C_O-H complex near the a-SiO2/a-InGaZnO4 interface, 6.4 Å into the amorphous InGaZnO4 from interface 2; HSE06 hybrid DFT (remark: one site in one model; one charge is only metastable; includes a wider rearrangement of the stack; an unsure charge correction; its depth differs with its charge; this method missed its lab check); thermodynamic charge-state transition energy (+7/+6) measured from the valence band top of amorphous InGaZnO4 5.04 eV; thermodynamic charge-state transition energy (+5/+4) measured from the valence band top of amorphous InGaZnO4 4.65 eV
carbon on the oxygen site near the interface of a-Al2O3 on a-InGaZnO4, 6.9 Å into the amorphous InGaZnO4 from interface 1; r2SCAN meta-GGA (remark: one site in one model; a metastable level in HSE06; the glass itself may hold the carrier; includes a wider rearrangement of the stack; an unsure charge correction; the same calculation in HSE06 missed its lab check); thermodynamic charge-state transition energy (+5/+4) measured from the valence band top of amorphous InGaZnO4 0.88 eV